interstitial H in amorphous InGaZnO4, charge -1, with H bonded to Ga at 1.67 Å, Zn at 1.72 Å, and 2.51 Å from the nearest O by r²SCAN (remark: a learned potential made the glass; this method's wavenumbers just missed their lab check) => largest harmonic wavenumber of the hydrogen vibrations 1707 cm⁻¹, Q_B(H) -0.46 e
uncovered (110) face of molybdenum, C atom (bonded to 2 H, C and Si) of intact adsorbed Si(nPr)Cl3, 0.89 nm⁻² coverage by PBEsol ΔSCF on r2SCAN+rVV10 geometries (remark: not checked against measurements; at best metastable, as a reacted form is lower) => core-level C 1s binding-energy shift (relative to C bonded to 2 H, C and Si in gaseous Si(nPr)Cl3, after adding the adsorbate-free surface's work function) -1.15 eV
fluorinated MgO(111), with 13.1 bridging F per nm², band of the antisymmetric Mg-F stretch of F bonded to three Mg (mixed with the motion of the slab's own bonds; 15 modes per cell), cell area 0.9 nm² by PBEsol (remark: not checked against measurements) => out-of-plane IR intensity per cell 0.0 km/mol
interstitial H in the near-interface region of a pseudomorphic Al₀.₅Ga₀.₅N/GaN(0001) heterostructure, 5.3 Å inside GaN from interface 1, where its (0001) Ga face meets Al₀.₅Ga₀.₅N, bonds to 1 N in charge state +1 and to 3 Ga in charge state -1 by HISS (remark: one site in one model; one charge is only metastable; the same calculation in HSE06 missed its lab check) => E_t − E_v (+1/0), GaN 4.35 eV